Calculated properties

compound	symmetry	method	remark	net moment [μB per atom]
monoclinic TaAs3	C2/m	DFT-r2SCAN	-	0.00
tetragonal GaMoO4	I4_1/a	DFT-r2SCAN	-	0.17
monoclinic Hf2PNSe	P2_1/m	r²SCAN+rVV10	-	0.00
triclinic ZrMoO4	P-1	DFT-r2SCAN	-	0.00
trigonal AlZrMoS5	P3	r²SCAN+rVV10	-	0.00
monoclinic ZrNbO4	C2/m	DFT-r2SCAN	-	0.17
trigonal LiCaCuS2	P3m1	r²SCANh	-	0.00
rhombohedral LaRhAl4Si2	R-3m	DFT-r2SCAN	-	0.00
Ga5Si	C2/m	DFT-r2SCAN	-	0.00
cubic TiCoBi	F-43m	DFT-r2SCAN	-	0.00
hexagonal Ni3Ga2Ge	P-6m2	DFT-r2SCAN	-	0.00
rhombohedral CeY2Fe9	R-3m	DFT-r2SCAN	-	1.53
monoclinic CaNiScO4	C2/c	r²SCAN+U	the magnetic order is undecided	0.00
CHBNF3	Pnma	HSE06+D3	-	0.00
monoclinic vanadium pentoxide	C2/c	r²SCAN+rVV10	-	0.00
BaGe2	P4332	DFT-r2SCAN	-	0.00